DFT results

Task: estimate the r2SCAN+rVV10 result for C₂H₆ on clean Si₀.₅Ge₀.₅(100)-p(2×2) with buckled dimers (molecular adsorption, coverage 0.82 nm⁻²) (remark: one random arrangement of the alloy).
Answer: net Bader charge on the adsorbate -0.02 e and vacuum level shift on adsorption -0.16 eV

Q: What does r2SCAN with half a core hole give for an O atom (of a hydroxyl; neighbours Ga at 1.88 Å (which has 4 O), Ga at 2.08 Å (5 O); H at 0.977 Å; 0.98 Å from the defect) at interstitial H (charge +1; as a hydroxyl; nearest metals Ga at 2.4 Å, Ga at 2.5 Å, Ga at 2.5 Å, Ga at 2.7 Å and Ga at 2.8 Å) in amorphous Ga2O3 (1 eV broadening, energy scale calibrated to ZnO's measured peak) (remark: such values missed their lab check; a learned potential made the glass)?
A: The onset of the O K-edge absorption (where the cross-section reaches 0.25 Mb) is 533.83 eV, the centroid of the O K-edge absorption (over 528 to 548 eV) is 540.47 eV and the peak energy of the O K-edge absorption (the only peak) is 540.1 eV.

Task: estimate the r2SCAN+rVV10//rev-vdW-DF2 result for the reaction Rh(acac)(CO)2* → Rh(acac)(CO)* + CO* on Rh(111) precovered with 10.2 Si per nm² (1.57 nm² cell, acac: acetylacetonate) (remark: the same calculation in rev-vdW-DF2 missed its lab check on clean surfaces' barriers; the slab's lower magnetic state isn't used).
Answer: activation barrier from the adsorbed reactant 0.88 eV and energy of the transition state relative to the gas-phase reactant -2.81 eV

Q: What does GGA-PBEsol give for the surface step with line direction [011] on the (100) plane of iridium (Fm3̄m) (vicinal model: unreconstructed (11 1̄ 1), single-height steps, terrace width = 14.9 Å) (remark: such dipoles came out smaller than the few measured ones)?
A: The step dipole moment per period (positive if it lowers the work function) is 0.127 D.

Task: estimate the r2SCAN ΔSCF on r2SCAN+rVV10 geometries result for an O atom (bonded to C, and to Si of the surface; O-C 1.20 Å, O-surface Si 1.95 Å) of intact adsorbed Mo(CO)6 on adsorbate-free Si(100) with buckled Si-Si dimers in a p(2×2) arrangement (surface concentration Γ = 0.85 nm⁻²) (remark: its lab check passed, but had no case like this; at best metastable, as a reacted form is lower; less sure, as electrons probably drifted into a level that the hole pulls down).
Answer: core-level O 1s binding energy (from the vacuum level of the adsorbate-free surface, calibrated to one measured line) 538.73 eV

Task: estimate the ωB97M(2)//PBE0-D3(BJ) result for the gas-phase reaction SiMe3(OMe) + NH3 → SiMe3(NH2) + MeOH (remark: not checked against measurements).
Answer: reaction enthalpy at 298 K 50.6 kJ/mol

Q: What does RPBE ΔSCF on r2SCAN+rVV10 geometries give for a Cl atom (bonded to Al, and to Ta of the surface; one of 2 alike) of intact adsorbed AlCl3 on distorted, bare (100) slab of cubic TaN (surface concentration Γ = 0.65 nm⁻²) (remark: its lab check passed, but had no case like this; the thin slab distorts; the surface is metastable, as it has a lower form; the slab is probably too thin, so it may be 0.4 eV off)?
A: The core-level Cl 2p3/2 binding energy (from the Fermi level, calibrated to one measured line) is 200.47 eV.

Task: estimate the PBE0-D3(BJ) result for gaseous ScCl (remark: a ground state's spin is unsure).
Answer: dipole moment 3.46 D, HOMO energy -4.97 eV, theoretical HOMO-LUMO gap 2.84 eV, zero-point energy 2.5 kJ/mol, standard entropy at 298 K 235 J/(mol K) and harmonic wavenumber of the strongest infrared band 422 cm-1